Q: What does r2SCAN+rVV10 give for a parallel bilayer of BN with its upper layer shifted 5/12 of the cell's long diagonal from Ab Ab stacking (under a vertical pressure of 0.5 GPa, sites lettered from the bottom, anions in capitals, Ab Bc is at 1/3) (remark: not checked against measurements)?
A: The energy (enthalpy) relative to Ab Bc stacking is 2.84 meV per unit cell, the vertical separation between the closest atomic planes of neighboring layers is 3.268 Å and the ΔV (top vacuum − bottom vacuum) is 88.5 mV.

Task: estimate the PBE0-D3(BJ) on r2SCAN+rVV10 geometries result for one CO molecule in amorphous SiBCN with 8% H (modelled as Si28B24N54C8H10) (at one cell's lowest site, centred 3.14 Å from the nearest atom of the undisturbed glass, closest contact O to H 2.79 Å) (remark: not checked against measurements; the glass is a bond-switching model; for the intact gas, which may also react with the glass).
Answer: binding energy of the dissolved species in the host (free gas as zero, negative if bound) -0.45 eV

Q: What does HSE06 give for an O vacancy in the near-interface region of a SiO2/Si3N4 heterostructure (d_int = 0.2 Å (in a-Si3N4, from interface #1)) (remark: one site in one model; the carrier is trapped on other atoms nearby; this method missed its lab check)?
A: The (0/-1) charge transition level above the VBM of amorphous Si3N4 is 3.44 eV.

Task: estimate the r2SCAN+rVV10 result for InCl3 on Ru(0001) bearing a (2×2) quarter layer of O at hcp sites (coverage 0.99 per nm², reacted: split into In (on Ru) and 3 × Cl (on Ru), 3 In-Cl bonds opened) (remark: not checked against measurements; counts from the monomer, though the vapour can be largely dimers; other products may be lower).
Answer: reactive adsorption energy from the gas (negative if exothermic) -3.35 eV